DFT results

TaMoSe4 (P-6m2), +1% uniaxial strain along [11-20] / PBE+D3(BJ) / a-axis length 3.355 angstrom / c-axis lattice parameter 12.64 angstrom / theoretical density 7.940 g cm⁻³ / mean nearest-neighbour (NN) spacing 2.559 angstrom / shortest Ta–neighbor distance in the first coordination shell 2.578 angstrom / maximum first-shell bond length around tantalum 2.586 angstrom
TaV2CN2 (Amm2), -2.4% biaxial strain in the (001) plane / r²SCAN / a-axis length 2.663 angstrom / b-axis lattice constant 8.344 angstrom / c-axis lattice parameter 4.988 angstrom / theoretical density 9.675 g cm⁻³ / mean nearest-neighbour (NN) spacing 2.086 angstrom / shortest Ta–neighbor distance in the first coordination shell 2.140 angstrom
clausthalite (PbSe), pressurized to 2 GPa / r²SCAN / a-axis length 6.106 angstrom / theoretical density 8.351 g cm⁻³ / mean nearest-neighbour (NN) spacing 3.053 angstrom / shortest Se–neighbor distance in the first coordination shell 3.053 angstrom / maximum first-shell bond length around selenium 3.053 angstrom / volume change -3.505 % [measured: PbSe (Fm-3m) at ambient pressure: density = 8.3 g/cm³; PbSe (cubic, Fm-3m) at ambient pressure: a = 6.14 Å]
rhombohedral YAlO$_3$ (No. 167), -1.2% [0001] uniaxial strain / GGA-PBEsol / a-axis length 5.268 angstrom / c-axis lattice parameter 12.45 angstrom / theoretical density 5.459 g cm⁻³ / mean nearest-neighbour (NN) spacing 1.954 angstrom / shortest Al–neighbor distance in the first coordination shell 1.884 angstrom / maximum first-shell bond length around aluminum 1.884 angstrom [measured: YAlO3 (orthorhombic, Pnma): density = 5.35 g/cm³ (single crystal, undoped)]
triclinic CuIn$_2$Se$_3$Br (No. 1), +1% [100] uniaxial strain / GGA-PBE / a-axis length 5.924 angstrom / b-axis lattice constant 5.955 angstrom / c-axis lattice parameter 7.127 angstrom / theoretical density 4.896 g cm⁻³ / mean nearest-neighbour (NN) spacing 2.500 angstrom / shortest Br–neighbor distance in the first coordination shell 2.745 angstrom
rhombohedral Mn$_2$FeTe$_3$ (No. 167), pressurized to 8 GPa / GGA-PBEsol (remark: doubtful) / a-axis length 6.755 angstrom / c-axis lattice parameter 14.93 angstrom / mean nearest-neighbour (NN) spacing 2.528 angstrom / shortest Te–neighbor distance in the first coordination shell 2.570 angstrom / maximum first-shell bond length around tellurium 2.576 angstrom
monoclinic AgCuPdSn (No. 6), +1.2% isotropic strain within the (100) plane / r²SCAN / a-axis length 4.955 angstrom / b-axis lattice constant 4.574 angstrom / c-axis lattice parameter 5.807 angstrom / theoretical density 10.00 g cm⁻³ / mean nearest-neighbour (NN) spacing 2.766 angstrom / shortest Cu–neighbor distance in the first coordination shell 2.749 angstrom
cubic K$_2$AgAlCl$_6$ (No. 225) / GGA-PBE / a-axis length 10.14 angstrom / theoretical density 2.710 g cm⁻³ / mean nearest-neighbour (NN) spacing 2.635 angstrom